Simulation summary

Within r²SCAN+rVV10, a neutral In vacancy in InSiTe (space group R-3m) (In-rich) is found to have a formation energy without structural relaxation of 3.11 eV. The neutral Ga vacancy in GaZn2CuTe4 (space group I-42m) (Ga-rich) was studied in r²SCAN+rVV10, where its formation energy without structural relaxation equals 2.87 eV. Within r2SCAN meta-GGA, the neutral Ge vacancy in ZnSr2Ge2O7 melilite (Ge-rich) is found to have a formation energy without structural relaxation of 11.60 eV. A neutral Ir vacancy in Cr3Ir (space group Pm-3n) (Ir-rich) was studied in r2SCAN meta-GGA, where its formation energy without structural relaxation equals 3.41 eV. The neutral Mn vacancy in Al5Co4Mn (space group P4/mmm) (Mn-rich) was studied in r2SCAN meta-GGA, where its formation energy without structural relaxation equals 1.36 eV. The neutral Pt vacancy in PtMo (space group Pmma) (Pt-rich) was studied in r2SCAN meta-GGA, where its formation energy without structural relaxation equals 3.38 eV. Within r2SCAN meta-GGA, the neutral Nb vacancy in Nb3CrS6 (space group P6322) (4f site at (1/3, 2/3, 0.5), Nb-rich limit) is found to have a formation energy without structural relaxation of 5.30 eV. Within r2SCAN meta-GGA, a neutral Hf vacancy in Hf2Ti2C3 (space group C2/m) (Hf-rich) is found to have a formation energy without structural relaxation of 7.76 eV. Within r2SCAN meta-GGA, the neutral Al vacancy in Al3MnSc3Si2 (space group P-62m) (Al-rich) is found to have a formation energy without structural relaxation of 2.41 eV. The neutral Si vacancy in Al2CuSi2O7F2 (space group Pnma) (Si-rich) was studied in r2SCAN meta-GGA, where its formation energy without structural relaxation equals 15.47 eV. Within r2SCAN meta-GGA, the neutral Si vacancy in 8H-silicon carbide (space group P63mc) (2b site (1/3, 2/3, 0.75), Si-rich conditions) is found to have a formation energy without structural relaxation of 8.36 eV and a change in total magnetic moment of 0.0 Bohr magnetons.